DFT results

bare GaP(110) surface, etch step *PH + HF(g) → F (on 1 Ga) + *PH-H (HF splitting its H-F bond; once the site has reacted with 1 HF), 1.25 nm² surface cell / rev-vdW-DF2//r2SCAN+rVV10 (remark: not checked against measurements; a higher saddle may lie on the way) / ΔE‡ relative to the adsorbed state 1.23 eV / saddle-point energy relative to the separated reactants 0.31 eV / energy barrier for the back reaction 0.25 eV